{"compound": "gaseous AsHCl2", "system": "name: dichloroarsine", "method": "binary-encounter-Bethe (BEB) theory on Hartree-Fock orbitals with an ωB97M-V threshold", "remark": "not checked against measurements", "total ionisation cross section σ_ion for 12 eV electrons [Å²]": 0.248, "total ionisation cross section σ_ion for 15 eV electrons [Å²]": 1.37, "total ionisation cross section σ_ion for 20 eV electrons [Å²]": 3.99, "total ionisation cross section σ_ion for 30 eV electrons [Å²]": 7.30, "total ionisation cross section σ_ion for 50 eV electrons [Å²]": 9.80, "total ionisation cross section σ_ion for 70 eV electrons [Å²]": 10.1}
{"compound": "w-AlN", "system": "H_i defect, in the most stable geometry along its diffusion pathway", "method": "HSE06", "remark": "not checked against measurements", "algebraically smallest eigenvalue of P_ij, the elastic dipole tensor, in the -1 charge state with E_F at the valence-band edge (positive if the crystal expands) [eV]": 2.5, "middle of the three eigenvalues of the elastic dipole P, charge state q = -1, Fermi level pinned at the VBM, P > 0 for expansion [eV]": 6.9, "highest principal component of the elastic dipole tensor, P_max (charge state -1, Fermi level at the valence band maximum, positive for expansion of the host) [eV]": 6.9}
{"compound": "bond scission in SiCl3N(C(CH3)(NCH(CH3)2))(CH(CH3)2)* giving iPr-amd* + SiCl3* on NiSi(111) with mixed Ni/Si termination", "system": "iPr-amd: N,N'-diisopropylacetamidinate", "method": "rev-vdW-DF2", "remark": "this method missed its lab check; only an estimate, as no saddle converged", "transition-state energy relative to the gas-phase reactant [eV]": 0.10}
{"compound": "slab of orthorhombic Hf0.5Zr0.5O2 between the (001) faces of two tungsten electrodes, with a further 6.0 O atoms per square nanometre", "system": "O atom (bonded to 1 Al at 1.80 Å, 1 W at 2.01 Å and 1 Zr at 2.20 Å; bonded to the added Al; 1.9 Å into the orthorhombic Hf0.5Zr0.5O2 from the electrode's outer plane that the polarization points towards) at Al on Zr's site (3.1 Å into the orthorhombic Hf0.5Zr0.5O2 from the electrode's outer plane that the polarization points towards) in a stack", "method": "PBEsol ΔSCF on r2SCAN geometries", "remark": "atoms' shifts narrowly missed their lab check; one small model of the interface; the stack has a lower, rebuilt form; the shift's zero is unsure by a few tenths of an eV", "core-level O 1s binding-energy shift (relative to the mean line 3 to 5.5 Å from the metal in the orthorhombic Hf0.5Zr0.5O2 without the defect) [eV]": -0.44, "initial-state part of the O 1s shift (relative to the mean line 3 to 5.5 Å from the metal in the orthorhombic Hf0.5Zr0.5O2 without the defect) [eV]": -0.19, "final-state (screening) part of the O 1s shift (relative to the mean line 3 to 5.5 Å from the metal in the orthorhombic Hf0.5Zr0.5O2 without the defect) [eV]": -0.25}
{"compound": "gaseous ReOF5", "system": "name: pentafluorooxorhenium", "method": "binary-encounter-Bethe (BEB) theory on Hartree-Fock orbitals with an ωB97M-V threshold", "remark": "not checked against measurements; Hartree-Fock's electronic state may differ from DFT's", "total ionisation cross section σ_ion for 15 eV electrons [Å²]": 0.0282, "total ionisation cross section σ_ion for 20 eV electrons [Å²]": 0.555, "total ionisation cross section σ_ion for 30 eV electrons [Å²]": 3.15, "total ionisation cross section σ_ion for 50 eV electrons [Å²]": 6.42, "total ionisation cross section σ_ion for 70 eV electrons [Å²]": 7.96, "total ionisation cross section σ_ion for 100 eV electrons [Å²]": 8.84}
{"compound": "a-InGaZnO4 model prepared by cooling at 270 K/ps", "system": "O atom (bonded to 1 In, 2 Ga and 1 Zn; 3.84 Å from the defect) at an O vacancy holding two H (charge +2; as one H on metal and a hydroxyl; the missing O was bonded to 3 Zn; nearest metals Zn at 1.8 Å, Zn at 2.2 Å, Zn at 2.5 Å, Zn at 3.2 Å and In at 3.7 Å)", "method": "HSE06 on r2SCAN geometries", "remark": "such values missed their lab check; a learned potential made the glass", "¹⁷O C_Q [MHz]": 3.73}
{"compound": "amorphous HfO2 with 6.7 OH/nm²", "system": "reaction O-H* + HfCp(NMe2)3 → O-Hf(C5H5)(NMe2)2* + HNMe2 (HfCp(NMe2)3 = (cyclopentadienyl)tris(dimethylamido)hafnium) at a full inhibitor layer of butylamine (bound by BuNH2 + OH* → C4H10N* + H2O; 4.2 per nm²), less one molecule per cell,, simulation cell cross-section 1.19 nm²", "method": "r2SCAN+rVV10", "remark": "not checked against measurements; a surface atom is drawn up, over an unknown barrier; one patch of a glass that a learned potential made", "adsorbed-product state energy with respect to the isolated reactants [eV]": -0.07}
{"compound": "TiN(001)/m-HfO2(010)/TiN(001) stack with 7.5 extra O atoms per nm²", "system": "O atom (bonded to 2 Ti at 1.73 to 2.19 Å and 1 Hf at 2.10 Å; 3.0 Å from the defect's centre; 2.1 Å into the monoclinic HfO2(010) from the electrode's outer plane) at Al on Hf's site (3.4 Å into the monoclinic HfO2(010) from the electrode's outer plane) in a stack", "method": "PBEsol ΔSCF on r2SCAN geometries", "remark": "atoms' shifts narrowly missed their lab check; one small model of the interface; the shift's zero is unsure by a few tenths of an eV", "oxygen 1s core-electron binding energy relative to its average between 3 and 5.5 Å from the metal in defect-free monoclinic HfO2(010) [eV]": -0.75, "O 1s ΔBE, initial-state part (ref. mean line 3–5.5 Å from the metal in defect-free m-HfO2(010)) [eV]": 0.05, "final-state term of ΔE_B(O 1s) relative to the mean E_B at 3–5.5 Å from the metal in defect-free monoclinic HfO2(010) [eV]": -0.80}
{"compound": "gas-phase dissociative ionization e⁻ + Ru(cod)(CO)2 → Ru(CO)2⁺ + cod + 2 e⁻", "system": "cod: 1,5-cyclooctadiene", "method": "B2GP-PLYP-D3(BJ)//ωB97X-D3(BJ)", "remark": "not checked against measurements", "thermodynamic threshold energy at 0 K [eV]": 10.81}
{"compound": "tetragonal Cu2YSi2", "space_group": "I4/mmm", "system": "single-crystalline, specularity parameter p = 0, average over crystal orientations", "method": "RPBE + a Boltzmann size-effect model", "remark": "not checked against measurements; its bulk resistivity comes from a calculation that missed its lab check", "resistivity at 295 K for a film thickness of 5 nm [μΩ cm]": 25.7, "resistivity at 295 K for a film thickness of 10 nm [μΩ cm]": 18.6, "resistivity at 295 K for a film thickness of 20 nm [μΩ cm]": 14.6, "resistivity at 295 K for a film thickness of 50 nm [μΩ cm]": 12.1}
{"compound": "the gas-phase dissociation GaClBr → GaBr + Cl", "method": "ωB97M-V//ωB97X-D3(BJ)", "remark": "not checked against measurements", "BDE(0 K) [eV]": 2.04}
{"compound": "θ-CuAl2(001), Al-terminated: cyclo[CH2CH2CH2CH2CH2]* → cyclo[CH2CH2CH2CH2CH]* + H*", "method": "rev-vdW-DF2", "remark": "not checked against measurements", "Δ_rE for separately adsorbed species [eV]": 0.27}
{"compound": "β-Si3N4", "space_group": "P63/m", "system": "C on Si's site next to a vacancy of N, charge 0, spin 1/2, on the N site with 3 Si at a mean 1.73 Å, about Cs symmetry, nucleus: Si with 4 N at 1.72 to 1.76 Å, 2.83 Å from the atom with the most spin, mean of 2 alike", "method": "r2SCAN on HSE06 geometries", "remark": "the isotropic part lacks core polarization", "²⁹Si isotropic hyperfine coupling constant [MHz]": -44.5, "silicon-29 dipolar hyperfine coupling constant (A∥ − A_iso)/2 [MHz]": -2.52}
{"compound": "OH/HfN(100), Hf/N-terminated surface", "system": "cell cross-section 1.03 nm^2", "method": "rev-vdW-DF2", "remark": "not checked against measurements; the program warned about an electronic state", "E_f per adsorbate at 1.0 nm⁻² (average, referenced to H2O(g) and H2(g)) [eV]": -1.73, "E_f per adsorbate at 3.9 nm⁻² (average, referenced to H2O(g) and H2(g)) [eV]": -1.84, "E_f per adsorbate at 5.8 nm⁻² (average, referenced to H2O(g) and H2(g)) [eV]": -1.83, "E_f per adsorbate at 7.8 nm⁻² (average, referenced to H2O(g) and H2(g)) [eV]": -1.84, "E_f per adsorbate at 9.7 nm⁻² (average, referenced to H2O(g) and H2(g)) [eV]": -1.82, "E_f per adsorbate at 11.7 nm⁻² (average, referenced to H2O(g) and H2(g)) [eV]": -1.72}
{"compound": "hydrogen transfer from adsorbed CHNH to the N-terminated ε-TaN(10-11) surface to form adsorbed CNH", "method": "harmonic transition-state theory on rev-vdW-DF2", "remark": "this method missed its lab check on barriers", "log₁₀ of the forward rate constant k_f (s⁻¹) at 200 °C": -1.5, "log₁₀ of the forward rate constant k_f (s⁻¹) at 300 °C": 1.1, "log₁₀ of the forward rate constant k_f (s⁻¹) at 400 °C": 3.0, "log10 of the reverse rate coefficient in s⁻¹ per surface site at 300 °C, for unit coverages of the reacting species": 2.1}
{"compound": "gas-phase dissociation Si(nPr)(OMe)3⁺ → Si(nPr)(OMe)2⁺ + OCH3", "method": "ωB97M-V//ωB97X-D3(BJ)", "remark": "not checked against measurements", "dissociation energy at 0 K [eV]": 1.96}